Simulation summary

## Si2GeO6 (No. 21)
WC results
remark: doubtful: the cell and its end members may not have kept one structure
SiO2–GeO2 mixing energy (P6222 endmembers as reference): 9.688 meV atom⁻¹